DFT results

Q: What does HSE06 give for Sc2TaNbO8 (P-1)?
A: The density is 5.758 g/cm³, the mean distance to the nearest neighbour is 1.982 Å, the lattice constant a is 4.771 Å, the lattice constant b is 5.671 Å, the lattice constant c is 5.695 Å and the mean distance from Ta to its 6 nearest neighbours is 1.985 Å.

Task: estimate the r²SCAN result for tetragonal barium iridium cobalt boride BaIrCoB2 (I-4m2).
Answer: density 8.272 g/cm³, mean distance to the nearest neighbour 2.315 Å and mean distance from Co to its 4 nearest neighbours 2.044 Å

Task: estimate the GGA-PBEsol result for monoclinic lanthanum niobium selenide LaNbSe4 (C2/c).
Answer: density 5.895 g/cm³, mean distance to the nearest neighbour 2.592 Å, lattice constant a 8.187 Å, lattice constant b 14.28 Å, lattice constant c 6.421 Å and β of the conventional cell 124.7 °

Q: What does r²SCAN give for BaCuGaGe2 (I-4m2)?
A: The density is 6.539 g/cm³, the mean distance to the nearest neighbour is 2.767 Å, the lattice constant a is 4.505 Å, the lattice constant c is 10.41 Å and the mean distance from the Cu site to its 4 nearest neighbours is 2.599 Å.

Task: estimate the r²SCAN result for orthorhombic potassium platinum sulfide K2PtS2 (Cmc21).
Answer: density 4.503 g/cm³, mean distance to the nearest neighbour 2.701 Å, lattice constant a 3.625 Å, lattice constant b 11.57 Å, lattice constant c 11.86 Å and mean distance from the K site to its first shell of neighbours 3.294 Å

Q: What does r²SCAN give for rhombohedral Al2B2GaP5 (R3m)?
A: The density is 2.954 g/cm³, the mean distance to the nearest neighbour is 2.141 Å, the lattice constant a is 3.607 Å, the lattice constant c is 44.92 Å and the mean distance from the P site to its first shell of neighbours is 2.217 Å.

Task: estimate the r²SCAN result for Al4AsSb3 (P3m1).
Answer: density 4.097 g/cm³, mean distance to the nearest neighbour 2.591 Å, lattice constant a 4.268 Å, lattice constant c 14.08 Å and mean distance from the Al site to its 4 nearest neighbours 2.624 Å

Task: estimate the r²SCAN result for Hf2VSi2Ge (Cmmm).
Answer: density 9.152 g/cm³, mean distance to the nearest neighbour 2.597 Å, lattice constant a 3.758 Å, lattice constant b 4.647 Å, lattice constant c 11.15 Å and mean distance from the Hf site to its 12 nearest neighbours 2.922 Å

Q: What does r²SCAN give for tetragonal magnesium cadmium lead phosphide MgCdPb2P4 (I-4)?
A: The density is 5.236 g/cm³, the mean distance to the nearest neighbour is 2.568 Å, the lattice constant a is 5.992 Å, the lattice constant c is 11.93 Å and the mean distance from the Pb site to its 4 nearest neighbours is 2.619 Å.

Q: What does r²SCAN give for rhombohedral lanthanum nickel silicide LaNiSi2 (R3m)?
A: The density is 5.641 g/cm³, the mean distance to the nearest neighbour is 2.507 Å, the lattice constant a is 3.879 Å, the lattice constant c is 17.20 Å and the mean distance from the La site to its 11 nearest neighbours is 3.241 Å.

Task: estimate the r²SCAN result for trigonal intermetallic BaCa2Bi2 (P-3m1).
Answer: density 5.166 g/cm³, mean distance to the nearest neighbour 3.296 Å, lattice constant a 5.268 Å, lattice constant c 8.498 Å and mean distance from the Bi site to its 4 nearest neighbours 3.220 Å

Q: What does r²SCAN give for tetragonal intermetallic Hf4NiGa (I422)?
A: The density is 12.50 g/cm³, the mean distance to the nearest neighbour is 2.725 Å, the lattice constant a is 6.585 Å, the lattice constant c is 5.162 Å and the mean distance from the Ga site to its 10 nearest neighbours is 2.754 Å.

Task: estimate the GGA-PBEsol result for tetragonal ordered Sr0.5Ca0.5Cl2 (P4/mmm) (superlattice with a 1 + 1 repeat).
Answer: density 2.887 g/cm³, mean distance to the nearest neighbour 2.909 Å, lattice constant a 4.779 Å, lattice constant c 6.787 Å, mean distance from Sr to its 8 nearest neighbours 2.964 Å and mean distance from Ca to its 8 nearest neighbours 2.898 Å

Q: What does HSE06 give for rhombohedral Pb3S3TeZn (R3m)?
A: The density is 6.474 g/cm³, the mean distance to the nearest neighbour is 2.532 Å, the lattice constant a is 9.700 Å, the lattice constant c is 8.600 Å and the mean distance from the Pb site to its 4 nearest neighbours is 2.951 Å.

Task: estimate the r²SCAN result for trigonal Pb2SSnTe2 (P-3m1).
Answer: density 7.290 g/cm³, mean distance to the nearest neighbour 3.099 Å, lattice constant a 4.453 Å, lattice constant c 10.88 Å and mean distance from the Sn site to its 6 nearest neighbours 3.170 Å

Q: What does r²SCAN give for rhombohedral Co3GeIrSi3 (R3)?
A: The density is 9.386 g/cm³, the mean distance to the nearest neighbour is 2.340 Å, the lattice constant a is 6.379 Å, the lattice constant c is 7.922 Å and the mean distance from the Ir site to its 13 nearest neighbours is 2.619 Å.

Task: estimate the r²SCAN result for tetragonal germanium disulphide (P42/mnm).
Answer: density 3.755 g/cm³, mean distance to the nearest neighbour 2.326 Å, lattice constant a 5.935 Å, lattice constant c 3.433 Å and mean distance from the S site to its 3 nearest neighbours 2.426 Å
In experiments on GeS2 (orthorhombic, Fdd2), the density is 2.94 g/cm³ (single crystal).

Q: What does r²SCAN give for rhombohedral AsBaH (R3m)?
A: The density is 4.479 g/cm³, the mean distance to the nearest neighbour is 1.999 Å, the lattice constant a is 5.021 Å, the lattice constant c is 10.86 Å and the mean distance from the As site to its first shell of neighbours is 1.544 Å.

Task: estimate the r²SCAN result for Ba3SrZn2P2Sb2 (Pm).
Answer: density 4.673 g/cm³, mean distance to the nearest neighbour 2.681 Å, lattice constant a 7.784 Å, lattice constant b 4.553 Å, lattice constant c 9.805 Å and β of the conventional cell 106.9 °

Task: estimate the r²SCAN result for monoclinic F5Li2OW (Cm).
Answer: density 5.403 g/cm³, mean distance to the nearest neighbour 1.918 Å, lattice constant a 4.904 Å, lattice constant b 8.541 Å, lattice constant c 4.531 Å and β of the conventional cell 90.59 °

Q: What does r²SCAN+D3(BJ) give for monoclinic Br5Ca2I3Sr2 (Cm)?
A: The density is 3.713 g/cm³, the mean distance to the nearest neighbour is 2.987 Å, the lattice constant a is 13.41 Å, the lattice constant b is 8.982 Å, the lattice constant c is 9.817 Å and the β of the conventional cell is 128.4 °.

Q: What does r²SCAN give for C3Ge3Si2 (Pmm2)?
A: The density is 4.448 g/cm³, the mean distance to the nearest neighbour is 1.991 Å, the lattice constant a is 2.851 Å, the lattice constant b is 3.084 Å, the lattice constant c is 13.17 Å and the mean distance from the C site to its 4 nearest neighbours is 1.821 Å.

Task: estimate the r²SCAN result for tetragonal intermetallic CrLi8 (I4/mmm).
Answer: density 1.002 g/cm³, mean distance to the nearest neighbour 2.966 Å, lattice constant a 9.131 Å, lattice constant c 4.276 Å and mean distance from the Li site to its 12 nearest neighbours 3.044 Å

Q: What does r²SCAN give for hexagonal intermetallic Pd5Cu (P-62m)?
A: The density is 11.38 g/cm³, the mean distance to the nearest neighbour is 2.706 Å, the lattice constant a is 4.719 Å, the lattice constant c is 4.508 Å and the mean distance from the Cu site to its 12 nearest neighbours is 2.730 Å.